First-principles data

formula & symmetry & system & theory & remark & result \\
\hline
CH$_{3}$CHO/Ir(211) & - & - & rev-vdW-DF2 & this method missed its lab check on binding energies & Gibbs adsorption energy within the harmonic approximation at 200 °C and 10 Pa -0.34 eV; Gibbs adsorption energy within the harmonic approximation at 300 °C and 10 Pa -0.07 eV; Gibbs adsorption energy within the harmonic approximation at 400 °C and 10 Pa 0.20 eV \\
a single Nb adatom on W(110) & - & unreacted with the surface & r2SCAN+rVV10 & this method missed its lab check & E$_{b}$ = E$_{slab}$ + E$_{atom}$ − E$_{slab}$+atom 6.33 eV \\
4H-silicon carbide & - & Y$_\text{C}$, 4H polytype, C k site, charge state +2, 1 unpaired electron, Y relaxed off-site, free-carrier scattering neglected, defect concentration 1×10²⁰ cm⁻³ & r2SCAN + T-matrix and Boltzmann transport & this method missed its lab check on dopants that give free carriers; the defect's scattering is probably a little low; leaves out scattering by the defect's spin or reorientation & avg. phonon-defect scattering rate (ΔIFC only, f = 2 THz) 0.58 ns⁻¹; avg. phonon-defect scattering rate (ΔIFC only, f = 3 THz) 3.6 ns⁻¹; avg. phonon-defect scattering rate (ΔIFC only, f = 4 THz) 18 ns⁻¹; avg. phonon-defect scattering rate (ΔIFC only, f = 6 THz) 200 ns⁻¹; avg. phonon-defect scattering rate (ΔIFC only, f = 8 THz) 220 ns⁻¹; avg. phonon-defect scattering rate (ΔIFC only, f = 12 THz) 240 ns⁻¹ \\
boron carbide & #8 & As$_\text{C}$, at the 2a Wyckoff position, CN = 6 (B), d$_{avg}$ = 1.74 Å, growth conditions most favourable for incorporation, Δμ(As) = -0.51 eV, Δμ(C) = 0 eV, zero = pure element & r2SCAN with HSE06 band edges & not converged with the cell's size; not checked against measurements & E$_{f}$(q = +1, E$_{F}$ = E$_{VBM}$) 1.64 eV; E$_{f}$(q = 0, E$_{F}$ = E$_{VBM}$) 4.91 eV; E$_{f}$(q = -1, E$_{F}$ = E$_{VBM}$) 7.98 eV; formation energy for E$_{F}$ in the middle of the band gap 3.54 eV \\
Σ13(320)[001] symmetric tilt GB in fcc Al & - & - & r2SCAN & this method missed its lab check & GBE 0.577 J/m2; excess volume per unit interface area 0.45 Å \\
amorphous In-Ga-Zn oxide (In:Ga:Zn = 4:1:1) & - & In atom (neighbours O at 2.10, 2.12, 2.12, 2.26 and 2.32 Å; nearest metal In at 3.17 Å; 2.23 Å from the defect) with the most spin in its sphere at an O vacancy (charge +1; the missing O was bonded to 4 In; nearest metals In at 2.2 Å, In at 2.2 Å, In at 2.3 Å, In at 2.7 Å and In at 3.8 Å) & r2SCAN & a learned potential made the glass; it may ionize in a larger cell; this form is never the stable one in HSE06 & spin-up minus spin-down s-electron count in the atomic PAW sphere 0.052 electrons; p-electron spin moment of the atom within its PAW sphere 0.030 electrons; on-site d spin population (PAW sphere) 0.006 electrons \\
amorphous SiO$_{2}$ surface bearing 4.1 OH groups per nm² & - & reaction O-H* + HfCp2Me2 → O-Hf(C5H5)2Me* + CH4 (HfCp2Me2 = bis(cyclopentadienyl)dimethylhafnium) at a full inhibitor layer of (dimethylamino)trimethylsilane (bound by SiMe3(NMe2) + H* → SiC3H9* + C2H7N; 2.8 per nm²), less one molecule per cell,, 1.45 nm² supercell, gas pressure 10 Pa & transition-state theory on HSE06-D3(BJ)//r2SCAN+rVV10 & not checked against measurements; one patch of a glass that a learned potential made; the slab has a lower form; with estimated vibrations & log10 of the net rate per site in s⁻¹ at 150 °C, ignoring competing reactions -6.0; log10 of the net rate per site in s⁻¹ at 250 °C, ignoring competing reactions -5.3; log10 of the net rate per site in s⁻¹ at 350 °C, ignoring competing reactions -4.8 \\
amorphous indium zinc oxide (5:1 In:Zn) with one O replaced by N & - & O site originally coordinated by Zn (1.90 Å) and two In (2.09 and 2.22 Å) & DD-PBE0 & a learned potential made the glass; not checked against measurements, and a related check on crystals missed; one site in one model & energy of reaction of ½N$_{2}$ with the oxygen vacancy of charge 0 to give a filled site of charge -1 (Fermi level at the bottom of the conduction band, negative if energetically favourable) 0.16 eV; energy of reaction of ½N$_{2}$ with the oxygen vacancy of charge +2 to give a filled site of charge -1 (Fermi level at the bottom of the conduction band, negative if energetically favourable) 2.60 eV \\